Calculated properties

- GaCuSi2O6 in #15: HSE06 theoretical lowest direct bandgap 4.05 eV, theoretical band gap in the presence of spin-orbit coupling 3.91 eV, ρ_calc 3.37 g cm⁻³, energy above the lowest-energy combination of other phases 55 meV atom⁻¹